Ga5AlP3As3 (Cm), -1% uniaxial strain along [100] by HSE06@PBE => computed energy band gap 1.84 eV
tetragonal Ba2BiSbO6 (P4/mmm) by r²SCAN => computed energy band gap 0.00 eV
BaSrHf2O6 (Fm-3m), +0.5% biaxial strain in the (111) plane by HSE06@PBE => computed energy band gap 5.31 eV
cadmium(II) fluoride, atomically thin sheet by HSE => computed energy band gap 5.90 eV
MgScGaSnN4 (Pm), +2.4% biaxial strain in the (100) plane by HSE06+D3(BJ)-ATM => computed energy band gap 2.31 eV
monoclinic ordered GaP0.5As0.5 (Cm) by LAK => computed energy band gap 1.94 eV [measured: GaP0.5As0.5 (alloy, F-43m): band gap = 2.05 eV]
orthorhombic hafnia (Pbcn) by r2SCANh => computed energy band gap 6.23 eV [measured: HfO2 (phase not stated): band gap = 5.5 eV (bulk)]
monoclinic ordered Ge0.75Si0.25O2 (C2/m), ε_[001] = +2%, uniaxial by LAK => computed energy band gap 3.33 eV
trigonal Tl2LiInCl6 (P-3m1), ε_[0001] = -2%, uniaxial by HSE06@PBE => computed energy band gap 4.83 eV
MoReSe4, atomically thin sheet by PW91 => computed energy band gap 0.00 eV
rhombohedral CdTiN2 (R-3m), +1.6% (0001) biaxial strain by HSEsol => computed energy band gap 1.84 eV
orthorhombic ordered Si0.5Ge0.5 (Ama2) by HSE06@PBE => computed energy band gap 1.01 eV [measured: Si0.5Ge0.5 (alloy, amorphous): optical gap = 1.43 eV (film, hydrogenated a-Si,Ge:H, about 50 at.% Ge, magnetron sputtered, Tauc plot)]